DFT results

| Formula | Symmetry | Case | Functional | E − E(Pm order, 45% unlike pairs) [meV per atom] |
|---|---|---|---|---|
| W4S5Se3 | Pm | Pm order with 40% unlike pairs | GFN1-xTB (tight binding) | 2.031 |